| Formula | Symmetry | Case | Method | Remark | Result |
|---|---|---|---|---|---|
| the aqueous cleavage of the Si-N bond of Si(NH2)(OH)2-NH2 (a cluster model of silicon nitride) by H2PO4⁻ | - | 3 further explicit waters, etchant at 1 mol/L, associative path | r²SCAN-D4/SMD//B3LYP-D4 | this method missed its lab check; the change with temperature is unreliable; ωB97M-V's Si-N barriers are far below those from measured etch rates | per-bond log10 TST rate (rate in s⁻¹) for 1 M etchant at T = 80 °C 8.8; per-bond log10 TST rate (rate in s⁻¹) for 1 M etchant at T = 160 °C 7.8 |
| second intermediate (IM2) in Si-N bond cleavage by H3PO4(aq) in silicon nitride modeled as the cluster SiF3-NHSi(OH)3 | - | 3 further explicit waters, etchant at 1 mol/L, associative path; at this point: adduct | ωB97M-V/SMD//B3LYP-D4 | - | Si-N Wiberg bond order (bond to the leaving group) 0.45; IAO charge on the central Si atom 2.04 e; IAO charge q(N) of the leaving atom -0.97 e; bond order (Wiberg) of the new Si–O linkage 0.63 |
| the gas-phase dissociative electron attachment e⁻ + Ta(SiH3)Cl4 → TaCl4⁻ + SiH3 | - | - | CCSD(T)//ωB97X-D3(BJ) | not checked against measurements; a ground state's spin is unsure | 0 K thermochemical threshold energy 0.09 eV |
| the reaction N(CH3)2* → CH3NCH2* + H* on Si-terminated Mo3Si(110) precovered with 14.8 N per nm² | - | 1.35 nm² cell | harmonic transition-state theory on r²SCAN+rVV10//rev-vdW-DF2 | the same calculation in rev-vdW-DF2 missed its lab check on clean surfaces' barriers; the surface itself rearranges; the layer rearranges into a lower form than its reference; the layer has a lower arrangement that the search missed; counts from the reactant's rearranged layer; may include a further rebuilding of the surface | base-10 logarithm of the forward reaction rate constant in s⁻¹ at 200 °C 0.6; base-10 logarithm of the forward reaction rate constant in s⁻¹ at 300 °C 2.7; base-10 logarithm of the forward reaction rate constant in s⁻¹ at 400 °C 4.2 |
| bare monoclinic HfO2(-111) | - | C atom (bonded to 3 H and Al) of intact adsorbed AlMe2(OiPr), coverage 0.76 per nm² | r²SCAN ΔSCF on r²SCAN+rVV10 geometries | not checked against measurements | core-level C 1s binding-energy shift (relative to C bonded to 3 H and Al in gaseous AlMe2(OiPr), 1.95 Å from its heavy neighbour) -1.12 eV; initial-state part of the C 1s shift (relative to C bonded to 3 H and Al in gaseous AlMe2(OiPr), 1.95 Å from its heavy neighbour) -0.15 eV; final-state (screening) part of the C 1s shift (relative to C bonded to 3 H and Al in gaseous AlMe2(OiPr), 1.95 Å from its heavy neighbour) -0.97 eV |
| amorphous InGaZnO_x (In/Ga/Zn molar ratio 3/2/1) | - | O atom (bonded to 3 In, 1 Ga and 1 Zn at 1.92 to 2.51 Å), defect-free, melt-quenched sample 5 | HSE06 on r²SCAN geometries | such values missed their lab check; a learned potential made the glass | ¹⁷O QCC (C_Q) 3.24 MHz |
| beta-Si3N4 | P63/m | P on Si's site next to Ti on Si's site, charge -2, spin 1/2, about C1 symmetry, nucleus: Ti with 4 N at 1.93 to 1.99 Å, part of the defect and with the most spin | r²SCAN on HSE06 geometries | not checked against measurements | ⁴⁷Ti QCC -58.4 MHz |
| amorphous Ga-Zn-O with Ga:Zn = 1:1 | - | H on metal at interstitial H (charge -1) | LAK on r²SCAN geometries | such values missed their lab check, which had only other elements; a learned potential made the glass; some sites aren't minima in HSE06; some sites include a lasting rearrangement of the glass; most sites probably have a lower form | mean abs(C_Q) for ²H over 34 sites 0.066 MHz; smallest ²H NMR quadrupolar coupling magnitude C_Q in a set of 34 sites 0.035 MHz; largest ²H NMR quadrupolar coupling magnitude C_Q in a set of 34 sites 0.096 MHz; 1σ variation over 34 sites in the unsigned ²H NMR quadrupolar coupling C_Q 0.018 MHz; site-averaged ²H quadrupolar coupling magnitude abs(C_Q) over 3 sites bonded to 1 Ga 0.077 MHz; average absolute quadrupolar coupling constant C_Q of H-2, 9 sites bonded to 1 Ga and 1 Zn 0.071 MHz |
| CH3O adsorbed on Ru(10-15) precovered with 8.9 O per nm² | - | 1.35 nm² cell | RPBE//rev-vdW-DF2 | the same calculation in rev-vdW-DF2 missed its lab check on clean surfaces; the layer rearranges into a higher form than its reference, and a lower one may exist; the search may have missed a lower arrangement of the layer | E_f [CH4(g)/H2O(g)/H2(g) reference] 1.37 eV; adsorption energy relative to that on the clean surface (positive = destabilized) 0.72 eV |
| GaN | - | W_Ga center, charge +1, spin 1, about C3v symmetry, nucleus: Ga with 4 N at 1.93 to 1.98 Å, 3.24 Å from the atom with the most spin, mean of 6 alike | r²SCAN on HSE06 geometries | the isotropic part lacks core polarization; in a test radical the isotropic part was over 25% off the all-electron value | isotropic hyperfine parameter a(⁶⁹Ga) 66.3 MHz; anisotropic part (A∥ − a_iso)/2 of the ⁶⁹Ga hyperfine interaction 2.79 MHz |
| OZn | - | Na_i center, charge state +1 | PBEsol | - | Na–O interatomic distance (3 closest O neighbours) 2.14 Å; Na–O stretching force constant for the 3 nearest O neighbors 4.2 eV/Å²; Na–Zn interatomic distance (3 closest Zn neighbours) 2.35 Å; Na–Zn stretching force constant for the 3 nearest Zn neighbors 5.0 eV/Å²; 4th to 6th shortest Na–O interatomic distance 2.36 Å; radial spring constant between sodium and the 4th to 6th closest oxygen atoms 0.9 eV/Å² |
| gas-phase proton-transfer reaction ZrF3I + HI → ZrF2I2 + HF | - | - | ωB97X-D3(BJ) | - | length of the reacting Zr–F bond in the first reactant 1.89 Å; Zr–F Mayer bond order in the first reactant (reacting bond) 0.95; q(Zr) (Hirshfeld, reactant 1) 0.88 e; R_H–I (reacting bond in reactant 2) 1.61 Å; Mayer bond order of the reacting H-I bond in the second reactant 0.99 |
| Ge | - | Pd_Ge center, global-minimum configuration found for each charge state | HSE06 | the spin is unsure | ΔEf (q = 0) at a hydrostatic volume change ΔV/V0 = -1.5% -14 meV; ΔEf (q = 0) at a hydrostatic volume change ΔV/V0 = +1.5% 12 meV; E_f(ε) − E_f(0) for charge state q = 0, biaxial strain ε = -2% in the (001) plane, most favorable orientation -361 meV; E_f(ε) − E_f(0) for charge state q = 0, biaxial strain ε = +2% in the (001) plane, most favorable orientation -130 meV; change in defect formation energy at -1% strain under uniaxial stress along [110] for charge state 0, most favorable orientation -81 meV; change in defect formation energy at +1% strain under uniaxial stress along [110] for charge state 0, most favorable orientation -63 meV |
| amorphous InGaZnO_x (In/Ga/Zn molar ratio 5/1/6) | - | Ga atom (bonded to 4 O; 2.79 Å from the defect) at interstitial H (charge -1; as a hydroxyl; nearest metals Zn at 2.6 Å, In at 2.7 Å, Ga at 2.8 Å, Zn at 2.8 Å and In at 2.8 Å) | HSE06 on r²SCAN geometries | such values missed their lab check; a learned potential made the glass; it may ionize in a larger cell; metals trap two of the electrons, and in HSE06 such forms are almost never as stable as charge +1 | NQCC C_Q for Ga-71 -6.0 MHz |
| alpha-cristobalite SiO2 (101) surface carrying 4.9 × 10¹⁴ single silanols/cm² | - | band of the O-H stretch of hydrogen-bonded OH bonded to Si (one mode per cell) at the reacting site before the step Y-O-H* + HfCl4 → Y-O-HfCl3* + HCl (earlier: YCp3 binds at O-H and loses Cp as CpH, then H2O replaces the grafted group's Cp with OH, releasing CpH (twice)), cell area 1.6 nm² | rev-vdW-DF2 | such values missed their lab check in r2SCAN+rVV10; one OH had gained or lost an atom beforehand, which the equation doesn't show | band position (harmonic approximation) 3490 cm⁻¹ |
| bilayer of HfSSe (S-Hf-Se from the bottom) in AbC AbC stacking | - | stacking notation starts at the bottom, capitals mark anions | LDA | not checked against measurements | interlayer separation measured between the facing planes of atoms 2.837 Å; electrostatic potential difference (vacuum above minus vacuum below) -63.8 mV; interlayer shear frequency ωS in the rigid-layer model 17.4 cm⁻¹; interlayer breathing mode frequency in the rigid-layer approximation 33.1 cm⁻¹ |